DFT results

When monoclinic MoTa$_4$Se$_{10}$ (space group #8) is calculated with r2SCAN meta-GGA, the near-Fermi-level density of states (DOS, window half-width ≈ 0.4 eV) is 0.519 states/eV per atom.
When a neutral vacant As site (site 3 of 5) in rhombohedral Ga$_4$BAs$_5$ (space group #160) (70-atom cell, μ$_i$ = μ$_i$(pure element)) is calculated with DFT (PBEsol), the ΔE$_f$ is 2.8 eV.
When trigonal InPd$_6$La$_2$ (space group #164) is calculated with PET-MAD-S 1.6 (machine-learned potential), the lowest ω$_{opt}$(Γ) (< 0 if imaginary) is 68.74 1/cm.
When the (100) orthorhombic Zn$_2$Hg$_2$CdSe$_5$ surface (space group #44) (film thickness 6.2 Å) is calculated with r2SCAN meta-GGA, the ionization energy is 5.4 eV.
When monoclinic Ta$_3$Zr$_2$Si$_4$ (space group #14) is calculated with DFT (PBEsol), the volume is 16 Å3/atom.
When a neutral Pt-on-Pd antisite (site 3 of 3) in Fe4PtPd3 (space group Pmma) (32-atom cell) is calculated with DFT (PBEsol), the near-Fermi-level density of states (DOS, window half-width ≈ 0.4 eV) is 0.797 states/eV per atom, the spin polarization around the Fermi energy is -49.09 %, the net spin magnetic moment per cell is 51.26 μ_B and the maximum local spin moment is 2.935 μ_B.
When a neutral vacant In site (next to 2 As and 2 P) in orthorhombic Ga$_5$In$_3$P$_5$As$_3$ (space group #25) (calculated in a cell of 32 atoms) is calculated with HSE06 hybrid DFT, the theoretical max. energy gap near E$_F$ is 0.409 eV and the theoretical occupied-unoccupied gap is 0.000 eV.
When Ge2Bi3SbTe8 (space group Cm) is calculated with rev-vdW-DF2, the E$_{form}$ is -0.1 eV per atom.
When a neutral vacant Ge site (next to 6 Hf and 3 Ti) in trigonal TiHfGe (space group #157) (27-atom cell, μ$_i$ = μ$_i$(pure element)) is calculated with r2SCAN meta-GGA, the ΔE$_f$ is 4.4 eV.
When C substituting for O (next to 3 Al) in MgAl2O4 (space group Cmcm) (4.17% C) is calculated with r2SCAN+D3(BJ), the net spin magnetic moment per cell is 2 μ_B and the maximum local spin moment is 1.065 μ_B.
When Sn substituting for Al (next to 4 P) in Al4P3As (space group P-4m2) (1 in 16) is calculated with MACE-MPA-0 (machine-learned potential), the ΔE$_{sub}$ is 1.4 eV.
We ran DFT-LDA on the (001) orthorhombic AlW$_5$Ta$_6$ surface (space group #71) (film thickness 20.5 Å) and found that its near-Fermi-level density of states (DOS, window half-width ≈ 0.2 eV) is 0.702 states/eV per atom.